First-principles data

PBEsol run on TeO3 (space group R-3c) (remark: without LO-TO splitting) finished: top optical phonon = 787 cm⁻¹
GFN1-xTB (tight binding) run on Ge4SnC3 (space group P3m1) finished: bulk modulus = 107 GPa
PBE run on Ba2BiTaO6 (space group P4/mmm) finished: energy of formation = -2.38 eV per atom
MACE-MPA-0 (machine-learned potential) run on SnGeSe4 (space group Cmmm) (remark: without LO-TO splitting) finished: top optical phonon = 161 cm⁻¹
r2SCAN run on RuCoIr2Si8 (space group P2/m) (remark: doubtful: it includes the strain energy of another functional's geometry) finished: energy of formation = -0.41 eV per atom
PBEsol run on Cs2ZnSeSO6 (space group R-3m), R-3m order with 0% unlike pairs finished: energy relative to the R3m order = 3.560 meV/atom
PET-OMAD-S (machine-learned potential) run on Ga2PSb (space group P3m1) finished: bulk modulus = 61 GPa
LDA run on α-Fe2O3 (space group R-3c), alternating spin-up and spin-down (10-10) planes (remark: doubtful: it includes the strain energy of another functional's geometry) finished: energy relative to the ferromagnetic start = -395.3 meV per Fe atom